Simulation summary

With rVV10, we obtain for beta-KrF2 (space group P42/mnm) (at 2 GPa) a hole conductivity effective mass (directional harmonic mean) of 1.790 mₑ. Calculations on tetragonal Na₂LiSbSe₄ (space group I4̄) with DFT-PBEsol (remark: doubtful: it relaxed to a cell whose proportions differ from the given one's by over 8%) yield a hole conductivity effective mass (directional harmonic mean) of 0.964 mₑ and a median energy of optical transitions of 4.436 eV. With r²SCAN+D3(BJ)-ATM, we obtain for triclinic C₄H₁₀N₄S₂ (space group P1̄) (pressure: 4 GPa) (remark: doubtful) a hole conductivity effective mass (directional harmonic mean) of 1.947 mₑ. Calculations on orthorhombic Pb₂Zn₂S₃Te (space group Amm2) (using the Pb₂Cd₂S₃Te cell parameters) with DFT (r2SCAN) yield a hole conductivity effective mass (directional harmonic mean) of 0.788 mₑ. With DFT-PBEsol, we obtain for GaAl5P4As2 (space group Cm) a hole conductivity effective mass (directional harmonic mean) of 0.342 mₑ. With SOGGA11, we obtain for TiSOCl6 (space group P-1) (-3% biaxial strain in the (001) plane, other dimensions held) a hole conductivity effective mass (directional harmonic mean) of 2.747 mₑ. Calculations on trigonal RaMgAsH (space group P3m1) with SCAN+rVV10 yield a hole conductivity effective mass (directional harmonic mean) of 0.837 mₑ. Calculations on hexagonal BI₃ (space group P6₃/m) (pressure: 8 GPa) with DFT (r2SCAN) yield a hole conductivity effective mass (directional harmonic mean) of 0.529 mₑ. With DFT-PBEsol, we obtain for BaSiO3 (space group Pm-3m) (on the lattice of SrSiO3) (remark: doubtful) a hole conductivity effective mass (directional harmonic mean) of 0.664 mₑ. Calculations on triclinic C₅H₁₃N₃O₃ (space group P1̄) (-1% biaxial strain parallel to (001)) with rev-vdW-DF2 (remark: doubtful) yield a hole conductivity effective mass (directional harmonic mean) of 8.854 mₑ. With hybrid DFT (HSE06), we obtain for Ba2SeH2 (space group I4/mmm) (-0.8% uniaxial strain along [100]) (remark: doubtful: two programs disagree under PBEsol) a hole conductivity effective mass (directional harmonic mean) of 2.062 mₑ. With DFT (r2SCAN), we obtain for cubic AlN (space group F4̄3m) (strained +1.5% in shear between [110] and [001]) a hole conductivity effective mass (directional harmonic mean) of 0.685 mₑ, a strain-induced change in total energy of 1.454 meV per atom and a shear stress component of 2.979 GPa. With DFT (r2SCAN), we obtain for monoclinic Sn₄Zn₃PbSe₂Te₆ (space group Pm) (remark: doubtful: the gap is so narrow that the bands may be inverted) a hole conductivity effective mass (directional harmonic mean) of 0.356 mₑ. Calculations on rhombohedral CS₂ (space group R3̄c) (pressure: 1 GPa) with DFT (LDA) yield a hole conductivity effective mass (directional harmonic mean) of 1.471 mₑ. Calculations on monoclinic Pb₃Cd₂S₂Te₃ (space group Cm) with DFT-PBEsol (remark: doubtful: the gap is so narrow that the bands may be inverted) yield a hole conductivity effective mass (directional harmonic mean) of 0.283 mₑ. With rev-vdW-DF2, we obtain for IBr3 (space group P-1) (at 2 GPa) a hole conductivity effective mass (directional harmonic mean) of 1.817 mₑ. With TASK, we obtain for Pb2ScBiO6 (space group Fm-3m) (remark: doubtful) a hole conductivity effective mass (directional harmonic mean) of 1.520 mₑ. Calculations on monoclinic Y₂TaNbN₄O₂ (space group Pm) with LAK yield a hole conductivity effective mass (directional harmonic mean) of 0.946 mₑ. With rev-vdW-DF2, we obtain for rhombohedral Cu₃TaS₃Te (space group R3m) (ε_[11̄00] = +1%, uniaxial) a hole conductivity effective mass (directional harmonic mean) of 0.644 mₑ. Calculations on γ-Ge₃N₄ (-1.6% biaxial strain parallel to (110)) with DFT-PBEsol yield a hole conductivity effective mass (directional harmonic mean) of 0.892 mₑ, a median energy of optical transitions of 7.839 eV, a strain-induced change in total energy of 9.416 meV per atom and a mean in-plane stress σ∥ (positive = tensile) of -9.368 GPa. Calculations on hexagonal GaBN₂ (space group P6̄m2) (pressure: 4 GPa) with r²SCAN+D3(BJ) (remark: doubtful) yield a hole conductivity effective mass (directional harmonic mean) of 0.514 mₑ. With DFT (r2SCAN), we obtain for monoclinic Mg₂ZnSnO₄ (space group C2/m) a hole conductivity effective mass (directional harmonic mean) of 1.097 mₑ and a median energy of optical transitions of 4.836 eV. With r²SCAN+D3(BJ), we obtain for cubic ZnN₂O₆ (space group Pa3̄) a hole conductivity effective mass (directional harmonic mean) of 3.401 mₑ. Calculations on monoclinic InGa₃Al₄As₈ (space group C2) (pressure: 1.5 GPa) with DFT (r2SCAN) yield a hole conductivity effective mass (directional harmonic mean) of 0.202 mₑ.